{"formula": "hydroxylated monoclinic ZrO2(-111), with 4.5 bridging OH per nm², carrying the product of Ru(dmbd)(CO)3 → Ru(dmbd)(CO)2* + CO", "case": "H2 adsorbed, 1.33 nm² cell", "xc": "r²SCAN+rVV10", "minimum interatomic distance between H of the adsorbed molecule and Zr of the substrate surface [Å]": 2.59, "adsorbate net charge from Bader analysis [e]": 0.00}